First-principles data

formula & symmetry & system & method & result \\
\hline
Ta2NiSi & Amm2 & - & r2SCAN meta-GGA & unscreened intraband plasma energy 3.88 eV; lowest principal unscreened plasma frequency 3.36 eV; first (lowest) plasmon energy 19.87 eV; solar-weighted absorptance of an optically thick sample 45 %; luminous transmittance of a 10 nm thick film 25 %; spectral width of the indefinite-permittivity range 0.00 eV \\
Fe₃CaTl₂F₁₂ & C2/m & - & r2SCAN+U & E_hull 32 meV/atom; ρ_calc 4.67 g/cm³; SOC-corrected formation energy -2.712 eV per atom \\
Li3CrH7 & Cm & - & r2SCAN meta-GGA & enthalpy of formation -0.25 eV per atom \\
Cu₃Ce₃Sb₄ & I-43d & Mössbauer hyperfine parameters of 121Sb & r2SCAN meta-GGA & nuclear quadrupole coupling constant of antimony 7.85 mm/s; principal EFG component Vzz at the Sb site -17.9 ×10²¹ V/m²; ηQ(Sb) 0.01 \\
BeHgS₂ & Pmn2₁ & - & r2SCAN meta-GGA & Hg 5d orbital occupancy per atom 9.9; Hg 5d-band center vs. VBM (occupied states) -6.68 eV; S 3p orbital occupancy per atom 4.8; S 3p-band center vs. VBM (occupied states) -3.07 eV \\
KCuFeP₂O₈ & P2₁/c & - & r2SCAN+U & energy offset ΔE to the next same-spin valence band 0.00 eV \\
BaPtGe & P213 & - & r2SCAN meta-GGA & Ba 5p orbital occupancy per atom 6.0; occupied Ba 5p band centre relative to EF -13.74 eV; Pt 5d orbital occupancy per atom 9.1; occupied Pt 5d band centre relative to EF -3.38 eV; Ge 4s orbital occupancy per atom 1.6; occupied Ge 4s band centre relative to EF -8.61 eV \\
Rb3Mn2Br2Cl5 & I4/mmm & - & r2SCAN+U+rVV10 & atomic volume 28.4 Å³ per atom \\
LiN & Immm & - & r2SCAN meta-GGA & (ρλ)_max (worst transport axis) 48.9 ×10⁻¹⁶ Ω m² \\
silver arsenide & Pm-3m & - & r2SCAN meta-GGA & reflectivity (450 nm) 42 %; reflectivity (550 nm) 59 %; reflectivity (633 nm) 56 %; reflectivity (650 nm) 55 % \\
BiLi₃Br₆ & C2 & - & r2SCAN shifted to the HSE06 gap + spin-orbit coupling & n (λ = 589 nm, E nearly ⊥ ab) 2.22; principal refractive index at 589 nm (6° from a) 2.26; nb(589 nm) 2.28 \\
KB5O6(OH)4·2H2O & Aea2 & - & r2SCAN+rVV10 & O 2p orbital occupancy per atom 4.9; O 2p-band center vs. VBM (occupied states) -2.77 eV \\
Y3Cu2Al4 & C2/m & - & r2SCAN meta-GGA & Fermi-level density of states 0.43 per eV per atom \\
MnCu₂Rb₂Te₄ & C2/m & - & r2SCAN+rVV10 & PDOS(EF) of copper 3d orbitals per eV per atom of Cu 0.25; PDOS(EF) of manganese 3d orbitals per eV per atom of Mn 0.19; PDOS(EF) of tellurium 5s orbitals per eV per atom of Te 0.008; PDOS(EF) of tellurium 5p orbitals per eV per atom of Te 0.51 \\
Sn₂AlLa₅ & I4/mcm & - & r2SCAN meta-GGA & D(EF) with spin-orbit interaction 0.74 per eV per atom \\
ZnPuF₆·3H₂O & P-1 & - & r2SCAN+U & site-projected magnetic moment of Pu 3.56 μB \\